Task: estimate the v2-sregTM result for LaPd$_2$ in Fd$\bar{3}$m (on the lattice of YbPd2).
Answer: density of states within about 0.2 eV of the Fermi level 0.553 states/eV per atom

Q: What does r2SCAN+SOC give for Hf4AuCu2Ga in R-3m?
A: The calculated band gap is 0.00 eV.

Task: estimate the DFT (PBEsol) result for Pd$_6$In$_2$SnSb in P$\bar{6}$m2.
Answer: formation energy -0.43 eV/atom

Task: estimate the DFT (r2SCAN) result for Zr$_3$Pd$_3$Al$_2$Ga in Amm2.
Answer: reflectance at 589 nm 58.52 %, refractive index at 589 nm 3.672, extinction coefficient at 589 nm 3.685, refractive index at 193 nm 1.371 and extinction coefficient at 193 nm 2.034

Q: What does GFN1-xTB (tight binding) give for InGa2Al3As6 in P3m1 (+1.6% uniaxial strain along [11-20], other dimensions held)?
A: The energy relative to the unstrained cell is 0.168 meV/atom and the uniaxial stress, positive in tension is 1.504 GPa.

Task: estimate the DFT (r2SCAN) result for Ta$_4$Nb$_4$Mo in I4/mmm.
Answer: density of states within about 0.2 eV of the Fermi level 1.160 states/eV per atom

Task: estimate the DFT (PBEsol) result for ZrAu$_4$ in I4/m.
Answer: density of states within about 0.2 eV of the Fermi level 0.386 states/eV per atom, shear modulus (Hill average) 43.89 GPa, Young's modulus (Hill average) 121.3 GPa, elastic constant C11 206.3 GPa, elastic constant C12 147.4 GPa and elastic constant C13 158.0 GPa

Task: estimate the PBEsol+DMFT result for Co$_3$AgPt$_2$Sb$_6$ in R$\bar{3}$.
Answer: largest lasting moment of a d shell in the paramagnet 0.187 μB, largest instantaneous moment of a d shell 1.355 μB and mass enhancement of the quasiparticles 1.230

Q: What does BEEF-vdW give for CuHg2GaS4 in Fmm2 (remark: doubtful: it includes the strain energy of another functional's geometry)?
A: The energy relative to the I-4 order is 15.26 meV/atom.

Q: What does DFT (r2SCAN) give for AgIn5 in Cmmm?
A: The density of states within about 0.2 eV of the Fermi level is 0.406 states/eV per atom.

Task: estimate the PET-OMat-S (machine-learned potential) result for Mg3Nb6O11 in P-3m1 (-0.75% biaxial strain in the (10-10) plane).
Answer: energy relative to the unstrained cell 1.352 meV/atom and mean in-plane stress, positive in tension -2.415 GPa

Task: estimate the r2SCAN+D3(BJ) result for ScCuP2Se6 in P-31c.
Answer: volume 23.0 Å³/atom

Task: estimate the DFT (r2SCAN) result for RhCu$_5$ in Cmmm.
Answer: density of states within about 0.2 eV of the Fermi level 0.460 states/eV per atom, shear modulus (Hill average) 52.89 GPa, Young's modulus (Hill average) 144.4 GPa, Poisson's ratio (Hill average) 0.365, longitudinal speed of sound in a polycrystal 5.048 km/s and transverse speed of sound in a polycrystal 2.326 km/s

Task: estimate the mBJ result for Rb$_2$AgCrI$_6$ in P$\bar{3}$m1.
Answer: magnetic moment 0.30 μB/atom

Q: What does DFT (r2SCAN) give for MgSc$_2$Fe in P4/mmm (+2% biaxial strain in the (001) plane)?
A: The volume is 19.6 Å³/atom.

Task: estimate the hybrid DFT (HSE06) result for CuSO$_4$ in I$\bar{4}$ (remark: doubtful: the cells may be in different spin or electronic states, so their differences needn't come from the stated change).
Answer: calculated band gap 3.71 eV